Simulation summary

* BaSb$_2$B$_2$O$_7$ in R32, rhombohedral: DFT (r2SCAN) electronic part of the relative permittivity (ε$_{el}$) 3.96, min ω$_{opt}$(Γ) 68 cm^-1, maximum zone-center phonon frequency with LO-TO splitting 1048 cm^-1
* Y(OH)S in Pnma: DFT (r2SCAN) volume per atom 14 Å^3/atom
* SrAg4Si2 in Cmmm: DFT (r2SCAN) volume per atom 19 Å^3/atom
* Na2ZrN2 in P-3m1: rev-vdW-DF2 E$_f$ -0.8 eV per atom